## CO2 in P4_2/mnm
r²SCAN+D3(BJ) results
electron effective mass: 0.70 m_0

## La2YCu3O6 in C2/m, (001) biaxial strain, ε = +1.5%
r2SCAN results
remark: doubtful
electron effective mass: 0.72 m_0

## Sr3Ga3Ge2NbO14 in P321
r2SCAN results
electron effective mass: 0.70 m_0

## C8H10Sb2 in P2_1/c
TASK results
remark: doubtful: the gap is so narrow that the bands may be inverted
electron effective mass: 0.79 m_0

## Ge2H4O2SSe in Pc
rVV10 results
electron effective mass: 0.75 m_0

## Mg2SnSiN4 in I-4
r2SCAN results
electron effective mass: 0.27 m_0

## PbGe2Cl6 in C2/m, -2% uniaxial strain parallel to [100]
r2SCAN results
electron effective mass: 0.54 m_0

## Mg3Zn3Se4Te2 in P3m1, at the lattice parameters of Mg3Cd3Se4Te2
EV93 results
electron effective mass: 0.17 m_0

## Tl2SeCl4Br2 in I4/mmm, +3% biaxial strain parallel to (001), zero out-of-plane strain
TM results
electron effective mass: 0.59 m_0

## Mg2TaN3 in Cmce
WC results
electron effective mass: 0.38 m_0

## Rb3NbO4 in I-42m, +4.5% biaxial strain parallel to (100), zero out-of-plane strain
SCAN+rVV10 results
electron effective mass: 0.61 m_0

## In3Y4BN8 in P3m1
LAK results
electron effective mass: 0.14 m_0